Relaxed structures from a DFT study of a neutral Sn atom on Al's site in clean AlSb(110)

They can include metastable forms and reference structures, such as a clean host or a free molecule. Learned potentials proposed many of the starting structures, and made any amorphous part.

A slab (Al53H12Sb54Sn, net moment 1 μB), relaxed in r2SCAN+rVV10 with the first 24 atoms held:
120
Lattice="13.0637 0 0 0 12.3166 0 0 0 32.5" pbc="T T F"
H 2.177 3.626 6
H 6.532 3.626 6
H 10.886 3.626 6
H 2.177 9.784 6
H 6.532 9.784 6
H 10.886 9.784 6
H 0 0.912 6.114
H 4.355 0.912 6.114
H 8.709 0.912 6.114
H 0 7.071 6.114
H 4.355 7.071 6.114
H 8.709 7.071 6.114
Al 0 0 7.404
Al 4.355 0 7.404
Al 8.709 0 7.404
Sb 2.177 4.619 7.404
Sb 6.532 4.619 7.404
Sb 10.886 4.619 7.404
Al 0 6.158 7.404
Al 4.355 6.158 7.404
Al 8.709 6.158 7.404
Sb 2.177 10.777 7.404
Sb 6.532 10.777 7.404
Sb 10.886 10.777 7.404
Al 2.177 2.993 9.537
Al 6.532 2.993 9.537
Al 10.886 2.994 9.537
Al 2.177 9.152 9.537
Al 6.532 9.152 9.537
Al 10.886 9.152 9.537
Sb 0 1.457 9.615
Sb 4.355 1.457 9.615
Sb 8.709 1.457 9.615
Sb 0 7.615 9.615
Sb 4.355 7.616 9.613
Sb 8.709 7.615 9.615
Sb 2.177 4.528 11.731
Sb 6.532 4.528 11.731
Sb 10.886 4.529 11.731
Sb 2.177 10.688 11.73
Sb 6.532 10.688 11.73
Sb 10.886 10.687 11.731
Al 0 6.068 11.772
Al 4.355 6.067 11.769
Al 8.709 6.067 11.772
Al 0 12.226 11.772
Al 4.355 12.226 11.773
Al 8.71 12.226 11.772
Sb 0 1.454 13.937
Sb 4.355 1.454 13.939
Sb 8.71 1.454 13.937
Al 2.177 2.993 13.92
Al 6.532 2.993 13.92
Al 10.886 2.994 13.919
Sb 0.001 7.612 13.938
Sb 4.355 7.612 13.932
Sb 8.709 7.612 13.938
Al 2.177 9.152 13.917
Al 6.532 9.152 13.917
Al 10.886 9.15 13.919
Sb 2.177 4.527 16.107
Sb 6.532 4.527 16.107
Sb 10.886 4.531 16.105
Al 0.001 6.069 16.108
Al 4.355 6.067 16.098
Al 8.708 6.069 16.108
Sb 2.177 10.687 16.104
Sb 6.532 10.687 16.104
Sb 10.886 10.686 16.105
Al -0.001 12.226 16.105
Al 4.355 12.226 16.108
Al 8.71 12.226 16.105
Sb 4.355 1.458 18.276
Sb 8.713 1.456 18.272
Sb 13.06 1.455 18.272
Al 2.174 2.993 18.297
Al 6.535 2.994 18.297
Al 10.886 3.001 18.295
Sb 0 7.616 18.276
Sb 4.355 7.613 18.264
Sb 8.709 7.616 18.276
Al 2.179 9.155 18.293
Al 6.531 9.155 18.293
Al 10.886 9.155 18.296
Al 4.355 6.045 20.414
Al 8.714 6.075 20.444
Al 13.059 6.075 20.444
Al 4.355 12.24 20.448
Al 8.714 12.229 20.439
Al 13.059 12.229 20.439
Sb 2.169 4.52 20.49
Sb 6.54 4.52 20.49
Sb 10.886 4.516 20.496
Sb 2.176 10.685 20.483
Sb 6.533 10.685 20.483
Sb 10.887 10.668 20.497
Sb 4.355 7.657 22.53
Sb 0.004 1.478 22.615
Sb 4.354 1.498 22.624
Sb 8.705 1.478 22.615
Sb 0.007 7.635 22.626
Sb 8.702 7.635 22.626
Al 2.176 3.049 22.737
Al 6.533 3.049 22.737
Al 10.886 3.022 22.739
Al 2.182 9.202 22.729
Al 6.527 9.202 22.729
Al 10.886 9.182 22.749
Al 8.73 5.594 24.299
Al 13.044 5.594 24.299
Al 0 11.753 24.283
Al 4.355 11.765 24.284
Al 8.709 11.753 24.283
Sn 4.355 5.994 24.823
Sb 2.104 4.274 25.118
Sb 6.605 4.274 25.118
Sb 10.887 4.311 25.09
Sb 2.182 10.488 25.081
Sb 6.527 10.488 25.081
Sb 10.886 10.492 25.089

A slab (Al53H12Sb54Sn, net moment 1 μB), relaxed in r2SCAN+rVV10 with the first 24 atoms held:
120
Lattice="13.0637 0 0 0 12.3166 0 0 0 32.5" pbc="T T F"
H 2.177 3.626 6
H 6.532 3.626 6
H 10.886 3.626 6
H 2.177 9.784 6
H 6.532 9.784 6
H 10.886 9.784 6
H 0 0.912 6.114
H 4.355 0.912 6.114
H 8.709 0.912 6.114
H 0 7.071 6.114
H 4.355 7.071 6.114
H 8.709 7.071 6.114
Al 0 0 7.404
Al 4.355 0 7.404
Al 8.709 0 7.404
Sb 2.177 4.619 7.404
Sb 6.532 4.619 7.404
Sb 10.886 4.619 7.404
Al 0 6.158 7.404
Al 4.355 6.158 7.404
Al 8.709 6.158 7.404
Sb 2.177 10.777 7.404
Sb 6.532 10.777 7.404
Sb 10.886 10.777 7.404
Al 2.177 2.993 9.536
Al 6.532 2.994 9.538
Al 10.886 2.994 9.538
Al 2.177 9.152 9.538
Al 6.532 9.152 9.537
Al 10.886 9.152 9.537
Sb 0 1.457 9.614
Sb 4.355 1.457 9.614
Sb 8.709 1.457 9.615
Sb 0 7.616 9.614
Sb 4.355 7.616 9.614
Sb 8.709 7.615 9.614
Sb 2.177 4.53 11.728
Sb 6.532 4.529 11.732
Sb 10.887 4.529 11.732
Sb 2.177 10.686 11.734
Sb 6.532 10.687 11.731
Sb 10.886 10.687 11.732
Al -0.001 6.068 11.771
Al 4.355 6.068 11.771
Al 8.709 6.067 11.77
Al 0 12.225 11.77
Al 4.355 12.225 11.77
Al 8.709 12.226 11.772
Sb 0 1.453 13.935
Sb 4.355 1.453 13.935
Sb 8.709 1.456 13.937
Al 2.177 2.992 13.913
Al 6.531 2.993 13.921
Al 10.887 2.993 13.921
Sb -0.001 7.612 13.937
Sb 4.355 7.612 13.937
Sb 8.709 7.611 13.935
Al 2.177 9.151 13.923
Al 6.533 9.151 13.92
Al 10.885 9.151 13.92
Sb 2.177 4.533 16.097
Sb 6.532 4.527 16.11
Sb 10.886 4.527 16.11
Al 4.359 6.07 16.105
Al 8.709 6.067 16.103
Al 13.059 6.07 16.106
Sb 2.177 10.686 16.112
Sb 6.535 10.689 16.105
Sb 10.883 10.688 16.106
Al -0.001 12.224 16.1
Al 4.356 12.223 16.1
Al 8.709 12.232 16.106
Sb 4.363 1.451 18.269
Sb 8.709 1.454 18.278
Sb 13.055 1.451 18.269
Al 2.177 2.967 18.26
Al 6.537 2.998 18.302
Al 10.882 2.998 18.302
Sb 4.359 7.624 18.266
Sb 8.709 7.607 18.268
Sb 13.059 7.624 18.266
Al 2.177 9.157 18.306
Al 6.542 9.158 18.295
Al 10.876 9.158 18.297
Sb 2.177 4.6 20.387
Al 4.399 6.102 20.449
Al 8.709 6.073 20.444
Al 13.019 6.103 20.45
Al 4.362 12.193 20.412
Al 13.056 12.194 20.413
Sb 6.538 4.512 20.503
Sb 10.881 4.513 20.503
Sb 2.177 10.665 20.514
Sb 6.546 10.662 20.502
Sb 10.873 10.662 20.503
Al 8.709 12.234 20.452
Sb 4.479 1.386 22.622
Sb 12.938 1.386 22.623
Sb 8.709 1.473 22.633
Sb 4.355 7.642 22.624
Sb 8.71 7.621 22.616
Sb 13.062 7.642 22.626
Sn 2.176 3.028 22.745
Al 6.567 3.087 22.786
Al 10.851 3.089 22.788
Al 2.177 9.201 22.781
Al 6.542 9.19 22.765
Al 10.877 9.194 22.769
Al 4.393 5.577 24.256
Al 8.709 5.554 24.253
Al 13.026 5.571 24.251
Al 4.363 11.641 24.279
Al 13.054 11.637 24.276
Al 8.71 11.705 24.256
Sb 6.539 4.339 25.146
Sb 10.879 4.34 25.148
Sb 2.178 10.461 25.146
Sb 6.555 10.455 25.125
Sb 10.863 10.456 25.129
Sb 2.179 4.421 25.195

A slab (Al53H12Sb54Sn, net moment 1 μB), relaxed in r2SCAN+rVV10 with the first 24 atoms held:
120
Lattice="13.0637 0 0 0 12.3166 0 0 0 32.5" pbc="T T F"
H 2.177 3.626 6
H 6.532 3.626 6
H 10.886 3.626 6
H 2.177 9.784 6
H 6.532 9.784 6
H 10.886 9.784 6
H 0 0.912 6.114
H 4.355 0.912 6.114
H 8.709 0.912 6.114
H 0 7.071 6.114
H 4.355 7.071 6.114
H 8.709 7.071 6.114
Al 0 0 7.404
Al 4.355 0 7.404
Al 8.709 0 7.404
Sb 2.177 4.619 7.404
Sb 6.532 4.619 7.404
Sb 10.886 4.619 7.404
Al 0 6.158 7.404
Al 4.355 6.158 7.404
Al 8.709 6.158 7.404
Sb 2.177 10.777 7.404
Sb 6.532 10.777 7.404
Sb 10.886 10.777 7.404
Al 2.177 2.993 9.538
Al 6.532 2.993 9.538
Al 10.886 2.993 9.537
Al 2.177 9.153 9.537
Al 6.532 9.153 9.537
Al 10.886 9.152 9.538
Sb 0 1.456 9.615
Sb 4.355 1.456 9.616
Sb 8.709 1.456 9.615
Sb 0 7.616 9.614
Sb 4.355 7.617 9.611
Sb 8.709 7.616 9.614
Sb 2.177 4.528 11.733
Sb 6.532 4.528 11.733
Sb 10.886 4.532 11.728
Sb 2.177 10.687 11.732
Sb 6.532 10.687 11.732
Sb 10.886 10.686 11.733
Al 0.001 6.068 11.77
Al 4.355 6.065 11.762
Al 8.708 6.068 11.77
Al -0.001 12.226 11.773
Al 4.355 12.226 11.774
Al 8.71 12.226 11.773
Sb 4.355 1.454 13.941
Sb 8.713 1.458 13.935
Sb 13.06 1.458 13.935
Al 2.177 2.992 13.923
Al 6.532 2.992 13.923
Al 10.886 3 13.917
Sb 0 7.609 13.938
Sb 4.355 7.613 13.923
Sb 8.709 7.609 13.938
Al 10.886 9.149 13.922
Al 2.174 9.151 13.92
Al 6.535 9.151 13.92
Sb 2.171 4.523 16.117
Sb 6.538 4.523 16.117
Sb 10.886 4.523 16.111
Al 4.355 6.046 16.071
Al 8.714 6.067 16.108
Al 13.059 6.067 16.108
Sb 2.17 10.699 16.098
Sb 6.539 10.699 16.098
Sb 10.886 10.68 16.11
Al 4.355 12.23 16.112
Al 8.719 12.232 16.103
Al 13.054 12.232 16.103
Sb 4.355 7.708 18.153
Sb 4.355 1.442 18.292
Sb 8.719 1.438 18.283
Sb 13.053 1.438 18.283
Al 2.171 2.967 18.292
Al 6.538 2.967 18.292
Al 10.886 2.994 18.306
Sb 8.713 7.608 18.274
Sb 13.06 7.608 18.274
Al 2.138 9.189 18.3
Al 6.571 9.189 18.3
Al 10.886 9.157 18.309
Sb 2.067 4.421 20.544
Sb 6.642 4.421 20.544
Sb 10.887 4.494 20.512
Sn 4.355 6.07 20.462
Al 8.742 6.087 20.458
Al 13.031 6.087 20.458
Sb 2.179 10.668 20.513
Sb 6.53 10.668 20.513
Sb 10.886 10.656 20.513
Al 4.355 12.221 20.472
Al 8.714 12.213 20.462
Al 13.059 12.213 20.461
Sb 8.712 1.447 22.633
Sb 13.061 1.447 22.633
Sb 4.355 1.46 22.645
Sb 8.712 7.614 22.64
Sb 13.061 7.614 22.64
Al 10.887 3.013 22.777
Sb 4.354 7.661 22.788
Al 2.147 9.202 22.775
Al 6.562 9.202 22.776
Al 10.886 9.178 22.775
Al 2.176 3.007 22.855
Al 6.533 3.007 22.855
Al 4.354 5.414 24.211
Al 8.711 5.525 24.261
Al 13.062 5.525 24.261
Al 4.355 11.689 24.261
Al 8.72 11.691 24.267
Al 13.053 11.691 24.267
Sb 10.886 4.305 25.115
Sb 2.172 10.474 25.125
Sb 6.537 10.474 25.125
Sb 10.887 10.452 25.127
Sb 2.154 4.32 25.171
Sb 6.555 4.32 25.171

A slab (Al53H12Sb54Sn, net moment 1 μB), relaxed in r2SCAN+rVV10 with the first 24 atoms held:
120
Lattice="13.0637 0 0 0 12.3166 0 0 0 32.5" pbc="T T F"
H 2.177 3.626 6
H 6.532 3.626 6
H 10.886 3.626 6
H 2.177 9.784 6
H 6.532 9.784 6
H 10.886 9.784 6
H 0 0.912 6.114
H 4.355 0.912 6.114
H 8.709 0.912 6.114
H 0 7.071 6.114
H 4.355 7.071 6.114
H 8.709 7.071 6.114
Al 0 0 7.404
Al 4.355 0 7.404
Al 8.709 0 7.404
Sb 2.177 4.619 7.404
Sb 6.532 4.619 7.404
Sb 10.886 4.619 7.404
Al 0 6.158 7.404
Al 4.355 6.158 7.404
Al 8.709 6.158 7.404
Sb 2.177 10.777 7.404
Sb 6.532 10.777 7.404
Sb 10.886 10.777 7.404
Al 2.177 2.991 9.533
Al 6.532 2.994 9.537
Al 10.886 2.994 9.537
Al 2.177 9.152 9.538
Al 6.533 9.152 9.538
Al 10.886 9.152 9.538
Sb -0.001 1.456 9.615
Sb 4.355 1.456 9.615
Sb 8.709 1.458 9.614
Sb 0 7.615 9.615
Sb 4.355 7.615 9.615
Sb 8.709 7.614 9.615
Sb 2.177 4.533 11.724
Sb 6.533 4.527 11.732
Sb 10.886 4.527 11.732
Sb 2.177 10.686 11.734
Sb 6.535 10.687 11.732
Sb 10.884 10.687 11.732
Al 4.359 6.068 11.773
Al 8.709 6.068 11.773
Al 13.06 6.068 11.773
Al 4.356 12.223 11.77
Al 8.709 12.229 11.772
Al 13.062 12.223 11.77
Sb 4.363 1.451 13.937
Sb 8.709 1.451 13.94
Sb 13.056 1.451 13.937
Al 2.177 2.968 13.889
Al 6.538 2.997 13.924
Al 10.88 2.997 13.924
Sb 4.359 7.618 13.934
Sb 8.709 7.605 13.94
Sb 13.06 7.618 13.934
Al 2.177 9.152 13.925
Al 6.54 9.154 13.922
Al 10.878 9.154 13.922
Sb 2.177 4.605 16.011
Sb 6.539 4.524 16.114
Sb 10.88 4.524 16.114
Al 4.396 6.101 16.12
Al 8.709 6.079 16.123
Al 13.023 6.101 16.12
Sb 2.177 10.674 16.119
Sb 6.543 10.675 16.117
Sb 10.876 10.675 16.117
Al 4.358 12.198 16.082
Al 8.709 12.231 16.115
Al 13.06 12.198 16.082
Sb 4.468 1.365 18.296
Sb 8.709 1.441 18.291
Sb 12.95 1.365 18.296
Sn 2.177 3 18.337
Al 6.568 3.027 18.328
Al 10.85 3.027 18.328
Sb 4.356 7.618 18.292
Sb 8.709 7.608 18.292
Sb 13.062 7.618 18.292
Al 2.177 9.154 18.325
Al 6.538 9.157 18.326
Al 10.88 9.157 18.326
Sb 6.538 4.509 20.534
Sb 10.88 4.509 20.534
Al 4.398 6.097 20.481
Al 8.709 6.072 20.476
Al 13.021 6.096 20.481
Sb 2.177 10.652 20.526
Sb 6.545 10.656 20.529
Sb 10.874 10.656 20.529
Al 4.358 12.185 20.519
Al 8.709 12.223 20.479
Al 13.06 12.184 20.519
Sb 2.177 4.596 20.654
Sb 4.363 1.464 22.648
Sb 8.709 1.466 22.638
Sb 13.055 1.464 22.648
Sb 8.709 7.618 22.646
Sb 4.362 7.632 22.654
Sb 13.056 7.632 22.653
Al 6.537 3.033 22.803
Al 10.881 3.032 22.802
Al 2.177 9.184 22.8
Al 6.543 9.19 22.804
Al 10.876 9.19 22.804
Al 2.177 2.993 22.853
Al 4.363 5.52 24.247
Al 13.055 5.521 24.247
Al 8.709 5.52 24.253
Al 4.358 11.68 24.258
Al 8.709 11.694 24.257
Al 13.06 11.68 24.258
Sb 2.177 4.34 25.147
Sb 6.534 4.319 25.14
Sb 10.885 4.319 25.139
Sb 2.177 10.481 25.134
Sb 6.538 10.485 25.14
Sb 10.881 10.485 25.14

A slab (Al53H12Sb54Sn, net moment 1 μB), relaxed in r2SCAN+rVV10 with the first 24 atoms held:
120
Lattice="13.0637 0 0 0 12.3166 0 0 0 32.5" pbc="T T F"
H 2.177 3.626 6
H 6.532 3.626 6
H 10.886 3.626 6
H 2.177 9.784 6
H 6.532 9.784 6
H 10.886 9.784 6
H 0 0.912 6.114
H 4.355 0.912 6.114
H 8.709 0.912 6.114
H 0 7.071 6.114
H 4.355 7.071 6.114
H 8.709 7.071 6.114
Al 0 0 7.404
Al 4.355 0 7.404
Al 8.709 0 7.404
Sb 2.177 4.619 7.404
Sb 6.532 4.619 7.404
Sb 10.886 4.619 7.404
Al 0 6.158 7.404
Al 4.355 6.158 7.404
Al 8.709 6.158 7.404
Sb 2.177 10.777 7.404
Sb 6.532 10.777 7.404
Sb 10.886 10.777 7.404
Al 2.177 2.975 9.513
Al 6.537 2.996 9.541
Al 10.882 2.996 9.541
Al 2.177 9.152 9.54
Al 6.545 9.152 9.535
Al 10.873 9.152 9.535
Sb 4.36 1.454 9.621
Sb 8.709 1.453 9.62
Sb 13.058 1.454 9.621
Sb 4.363 7.626 9.608
Sb 8.709 7.602 9.619
Sb 13.055 7.626 9.608
Sb 2.177 4.627 11.614
Sb 6.534 4.524 11.741
Sb 10.884 4.524 11.741
Sb 2.177 10.674 11.744
Sb 6.546 10.67 11.739
Sb 10.872 10.67 11.739
Al 4.39 6.102 11.777
Al 8.709 6.07 11.79
Al 13.028 6.102 11.777
Al 4.364 12.193 11.756
Al 8.709 12.23 11.785
Al 13.054 12.192 11.755
Al 6.561 3.013 13.949
Al 10.858 3.013 13.949
Al 2.177 9.149 13.947
Al 6.538 9.151 13.948
Al 10.881 9.151 13.948
Sb 4.482 1.344 13.968
Sb 12.936 1.343 13.968
Sb 8.709 1.444 13.96
Sn 2.177 2.999 13.959
Sb 4.357 7.612 13.959
Sb 8.709 7.602 13.961
Sb 13.062 7.612 13.959
Sb 6.535 4.521 16.144
Sb 10.884 4.521 16.144
Al 8.709 6.069 16.145
Sb 2.177 10.668 16.139
Sb 6.549 10.662 16.147
Sb 10.87 10.662 16.147
Al 8.709 12.225 16.147
Al 4.394 6.101 16.154
Al 13.025 6.101 16.153
Al 4.366 12.184 16.184
Al 13.053 12.184 16.184
Sb 2.177 4.624 16.289
Sb 4.361 1.444 18.316
Sb 8.709 1.447 18.31
Sb 13.058 1.444 18.316
Al 6.535 2.99 18.348
Al 10.883 2.99 18.348
Sb 4.365 7.62 18.324
Sb 8.709 7.591 18.32
Sb 13.054 7.62 18.324
Al 2.177 9.146 18.347
Al 2.177 2.966 18.395
Al 6.549 9.149 18.359
Al 10.87 9.149 18.359
Sb 6.529 4.501 20.541
Sb 10.889 4.501 20.541
Al 8.709 6.046 20.494
Al 4.357 6.055 20.488
Al 13.061 6.055 20.488
Sb 2.177 10.665 20.535
Sb 6.537 10.672 20.542
Sb 10.881 10.671 20.542
Al -0.001 12.214 20.496
Al 4.356 12.214 20.496
Al 8.709 12.226 20.494
Sb 2.177 4.506 20.561
Sb 4.356 7.624 22.648
Sb 13.062 7.624 22.648
Sb 0.002 1.464 22.659
Sb 4.353 1.464 22.659
Sb 8.709 1.475 22.656
Sb 8.709 7.621 22.65
Al 2.177 3.022 22.82
Al 6.528 3.025 22.803
Al 10.891 3.025 22.803
Al 2.177 9.177 22.791
Al 6.534 9.179 22.794
Al 10.885 9.179 22.794
Al 0 5.56 24.295
Al 4.355 5.56 24.295
Al 8.709 5.554 24.291
Al -0.001 11.707 24.293
Al 4.355 11.707 24.293
Al 8.709 11.715 24.288
Sb 2.177 4.333 25.149
Sb 6.53 4.328 25.138
Sb 10.888 4.328 25.138
Sb 2.177 10.472 25.131
Sb 6.535 10.477 25.133
Sb 10.883 10.477 25.133
